Calculated properties

Within HSE06, a silicon–silicon defect pair (Si_Hf–Si_Hf) in baddeleyite-type hafnium oxide (net spin 1 μB at charge +1 and 0 μB at charge 0) (remark: such values missed their lab check) is found to have a 1D effective phonon energy ħΩ, charge +1, +1/0 CCD of 28 meV, an energy released on relaxing charge state 0 from the equilibrium geometry of charge state +1 to its own of 1.77 eV, a Huang–Rhys factor for lattice relaxation after the charge-state change +1 → 0, evaluated in charge state 0 of 50, a 1D effective phonon energy ħΩ, charge 0, +1/0 CCD of 32 meV and a full width at half maximum of the emission band at 0 K for electron capture at charge +1 of 0.66 eV.